With SevenNet-0 (machine-learned potential), we obtain for a Hf dopant on a Zr site (Hf(Zr)) (site 3 of 3) in NbZrCN (P3m1) (site fraction 1/12) a substitutional energy of -0.32 eV.

With PBEsol, we obtain for Ga substituting for Zn in BaAg2Zn2 (I4/mmm) (1 in 10) a substitutional energy of -0.30 eV.

With r2SCAN, we obtain for a Fe dopant on a Ru site (Fe(Ru)) in RuMgCaH6 (F-43m) (site fraction 1/4) a substitutional energy of 0.95 eV.

With HSE06, we obtain for Ga substituting for Sn in Ni6SnSe2 (Cm) (1 in 4) a substitutional energy of -0.47 eV.

Calculations on a S dopant on a N site (S(N)) (site 3 of 3) in alpha-triphosphorus pentanitride (C2/c) (site fraction 1/30) with HSE06 (remark: doubtful: two programs disagree under PBEsol) yield a substitutional energy of 4.41 eV.

With LDA, we obtain for a P dopant on a Se site (P(Se)) in zinc(II) selenide (P42/mnm) (site fraction 1/16) (remark: doubtful: it includes the strain energy of another functional's geometry) a substitutional energy of 1.90 eV.

With MACE-MPA-0 (machine-learned potential), we obtain for Fe substituting for Cu (next to 6 Ag and 6 Cu) in Ag3Cu2Al2 (R3m) (1 in 8) a substitutional energy of 1.04 eV.

With PBEsol, we obtain for Au substituting for Zn in Ba2ZnO3 (C2/c) (1 in 4) a substitutional energy of 3.52 eV.

With r2SCAN+D3(BJ), we obtain for a Ga dopant on a Se site (Ga(Se)) (site 2 of 2) in rhombohedral indium monoselenide (site fraction 1/14) a substitutional energy of 3.29 eV.

With PET-MAD-S 1.6 (machine-learned potential), we obtain for a Si dopant on a P site (Si(P)) (site 2 of 2) in Sn2Cd2P3Sb (C2) (site fraction 1/12) a substitutional energy of 1.24 eV.

With r2SCAN, we obtain for an As dopant on a S site (As(S)) in PbFCl-type yttrium sulfide fluoride (site fraction 1/8) a substitutional energy of 3.43 eV.

Calculations on a Mn dopant on a Mo site (Mn(Mo)) (next to 4 Mo and 4 Nb) in Mo4WNb2 (R3m) (site fraction 1/16) with r2SCAN+rVV10 (remark: doubtful: it includes the strain energy of another functional's geometry) yield a substitutional energy of 0.84 eV.

With PBEsol, we obtain for I substituting for Br in Ag3Br2Cl2 (P-1) (1 in 10) a substitutional energy of 0.15 eV.

Calculations on a Ga dopant on a Cu site (Ga(Cu)) in distrontium cuprate (Immm) (site fraction 1/5) with r2SCAN+D3(BJ) yield a substitutional energy of -1.17 eV.

With rVV10, we obtain for a Sb dopant on a Se site (Sb(Se)) (site 7 of 8) in Sn2ZrHfSe8 (P3m1) (site fraction 1/32) a substitutional energy of 2.34 eV.

With HSE06, we obtain for a S dopant on a B site (S(B)) in hafnium diboride (P-3m1) (site fraction 1/36) a substitutional energy of 5.55 eV.

With PET-OMAD-S (machine-learned potential), we obtain for an As dopant on a Ta site (As(Ta)) in WC-type tantalum mononitride (site fraction 1/18) a substitutional energy of 4.43 eV.

With WC, we obtain for a Rb dopant on a Ba site (Rb(Ba)) in BaSb2P (C2/m) (site fraction 1/8) (remark: doubtful: it includes the strain energy of another functional's geometry) a substitutional energy of 1.74 eV.

With LDA, we obtain for a Pb dopant on an Al site (Pb(Al)) in AlGa3N2P2 (Amm2) (site fraction 1/4) (remark: doubtful: it includes the strain energy of another functional's geometry) a substitutional energy of 3.27 eV.

With PBEsol, we obtain for Li substituting for Zr in rock-salt ZrC (Fm-3m) (1 in 16) a substitutional energy of 6.14 eV.

Calculations on a Ge dopant on an Al site (Ge(Al)) in Al4IrYSi2 (P4/mmm) (site fraction 1/16) with LDA (remark: doubtful: it includes the strain energy of another functional's geometry) yield a substitutional energy of 0.89 eV.

With r2SCAN+rVV10+SOC, we obtain for a Ru dopant on an Ir site (Ru(Ir)) in Zn2IrMg (I4/mmm) (site fraction 1/9) (remark: doubtful: it includes the strain energy of another functional's geometry) a substitutional energy of 0.81 eV.

With PBEsol, we obtain for Mg substituting for Cu in Cu2ZnSiSe3Te (Cm) (1 in 8) (remark: doubtful) a substitutional energy of -0.77 eV.

With vdW-DF, we obtain for F substituting for O (site 2 of 3) in Ba2Ir3O8 (C2/m) (1 in 16) (remark: doubtful: it includes the strain energy of another functional's geometry) a substitutional energy of -0.66 eV.

Calculations on a Zr dopant on a Bi site (Zr(Bi)) (site 2 of 2) in bismuth tantalate (P-1) (site fraction 1/4) with r2SCAN yield a substitutional energy of -4.23 eV.

With HSE06, we obtain for a S dopant on a N site (S(N)) (3-fold site) in h-ditungsten trinitride (site fraction 1/24) (remark: doubtful: it includes the strain energy of another functional's geometry) a substitutional energy of -2.21 eV.

With PET-MAD-S 1.6+D3(BJ) (machine-learned potential), we obtain for As substituting for P in TaPO5 (P4/nmm) (1 in 8) a substitutional energy of 4.28 eV.

With PET-OMat-S (machine-learned potential), we obtain for a Co dopant on a Sc site (Co(Sc)) in rock salt scandium monoselenide (Fm-3m) (site fraction 1/16) a substitutional energy of 1.44 eV.

With SOGGA, we obtain for Ba substituting for Rb in RbNaMg2P2 (P4mm) (1 in 8) (remark: doubtful: it includes the strain energy of another functional's geometry) a substitutional energy of -0.36 eV.

Calculations on In substituting for Zn in ZnNi2Se4 (I41/amd) (1 in 4) with rev-vdW-DF2 (remark: doubtful: it includes the strain energy of another functional's geometry) yield a substitutional energy of 0.34 eV.

Calculations on a Rh dopant on a Ru site (Rh(Ru)) in Sn2Ru (I4/mcm) (site fraction 1/8) with SOGGA (remark: doubtful: it includes the strain energy of another functional's geometry) yield a substitutional energy of -0.90 eV.

With PBEsol, we obtain for a Sb dopant on a Mo site (Sb(Mo)) in molybdenum mononitride (P3m1) (site fraction 1/18) a substitutional energy of 4.16 eV.